{"formula": "CCH2CH2CCCHCHC on O-precovered Ir(111) (5.8 O/nm²)", "case": "1.03 nm² cell", "xc": "rev-vdW-DF2", "remark": "the layer rearranges into a higher form than its reference, and a lower one may exist", "shortest bond from adsorbate C to surface Ir [Å]": 1.98, "longest C-C bond length within the adsorbate [Å]": 1.54}